Computed values

SrGaAsO [P6₃mc] by r²SCAN → ε∞ 7.01, ionic contribution to the dielectric constant 5.31, n 2.65, optical birefringence 0.670, optical reflectivity at photon energies below Eg 0.204, high-frequency polarizability α∞ 13.2 Å³ per formula unit
olivine-type sodium tetrachlorozincate by r²SCAN → ε∞ 2.47, ionic contribution to the dielectric constant 2.25, n 1.57, optical birefringence 0.033, optical reflectivity at photon energies below Eg 0.050, high-frequency polarizability α∞ 13.8 Å³ per formula unit
BaCa₂In₆O₁₂ [P6̄] by HSE → ε∞ 4.02, n 2.00, optical birefringence 0.029, optical reflectivity at photon energies below Eg 0.112, high-frequency polarizability α∞ 33.1 Å³ per formula unit
Ca3GeSe4 [Pmm2] by r2SCAN and r2SCAN+rVV10 → ε∞ 7.78, ionic contribution to the dielectric constant 26.8, n 2.79, optical birefringence 0.426, optical reflectivity at photon energies below Eg 0.223, high-frequency polarizability α∞ 33.4 Å³ per formula unit
Cs₂NaVCl₆ [Fm3̄m] by HSE → ε∞ 2.93, n 1.71, optical birefringence 0.000, optical reflectivity at photon energies below Eg 0.069, high-frequency polarizability α∞ 25.2 Å³ per formula unit
scheelite-type yttrium orthovanadate by HSE → ε∞ 4.33, n 2.08, optical birefringence 0.083, optical reflectivity at photon energies below Eg 0.123, high-frequency polarizability α∞ 8.89 Å³ per formula unit [observed: YVO4 (I41/amd): refractive index = 1.97 (at 800 nm), size of the birefringence = 0.2225 (single crystal, at 633 nm, 298 K)]
As₂Te₂S [R3̄m] by r2SCAN and r2SCAN+rVV10 → ε∞ 28.9, ionic contribution to the dielectric constant 188, n 5.38, optical birefringence 2.009, optical reflectivity at photon energies below Eg 0.471, high-frequency polarizability α∞ 27.6 Å³ per formula unit
Ba₃SrGe₂O₈ [P3̄m1] by HSE → ε∞ 3.25, n 1.80, optical birefringence 0.075, optical reflectivity at photon energies below Eg 0.082, high-frequency polarizability α∞ 24.3 Å³ per formula unit